Calculated properties

- wurtzite aluminum nitride [#186], aluminum vacancy paired with scandium at the aluminum position (V_Al–Sc_Al), charge -2, spin 1/2, about C1 symmetry, nucleus: Al with 4 N at 1.87 to 1.90 Å, 1.87 Å from the atom with the most spin, the lower in isotropic coupling's size of 2 such: HSE06 (remark: the isotropic part lacks core polarization) ²⁷Al Fermi contact coupling A_iso -29.3 MHz, ²⁷Al anisotropic hyperfine constant b (A∥ = a + 2b) 1.10 MHz
- α-alumina, zirconium at the aluminum position paired with lanthanum at the aluminum position (Zr_Al–La_Al), charge -1, spin 1, about C1 symmetry, nucleus: Al with 6 O at 1.73 to 2.03 Å, 3.32 Å from the atom with the most spin: r2SCAN on HSE06 geometries (remark: the isotropic part lacks core polarization) ²⁷Al Fermi contact coupling A_iso 14.6 MHz, ²⁷Al anisotropic hyperfine constant b (A∥ = a + 2b) 0.79 MHz